Computed values

According to HSE06, SrPbW₂Se₈ in I4̄, No. 82 (remark: doubtful: two programs disagree under PBEsol) has an electron band mass of 1.44 m₀.
At the r²SCAN0 level, Ba₂GeTe₃ in P3̄m1, No. 164 shows a computed minimum vertical band gap of 2.695 eV.
At the SevenNet-l3i5 (machine-learned potential) level, Mg2Cd3ZnO6 in P2/m (-1.5% uniaxial strain along [010]) shows an average volume per atom of 12.3 Å^3/atom.
At the PBEsol level, MgInSnAs in P4mm, No. 99 (remark: without LO-TO splitting) shows a highest optical phonon frequency at Γ of 203 cm^-1.
At the PET-OMat-S (machine-learned potential) level, Cu3CS4 in I-42m shows a Hill-averaged shear modulus GH of 37.97 GPa, a modulus of elasticity (Hill average) of 100.9 GPa, a C11 of 131.1 GPa, a C12 of 83.15 GPa, a C13 of 80.40 GPa and a C33 of 133.2 GPa.
At the PBEsol level, MnPd₃Co₃Pt in P4mm, No. 99 (cell parameters taken from MnFe₃Co₃Pt) shows an average nearest-neighbor distance of 2.463 Å and an average Pd-site bond length (12 nearest neighbors) of 2.576 Å.
At the HSE06 level, Ag3Pd2Sn in C2 (at 10 GPa) shows a mean density of states in a window of roughly ±0.2 eV centred on EF of 0.266 states/eV per atom.
According to PET-OMat-S (machine-learned potential), Mn3Ni in Pm-3n has a Hill-averaged shear modulus GH of 87.03 GPa, a modulus of elasticity (Hill average) of 210.9 GPa, a C11 of 298.8 GPa, a C12 of 33.73 GPa, a C44 of 65.26 GPa and a ν (Hill average) of 0.212.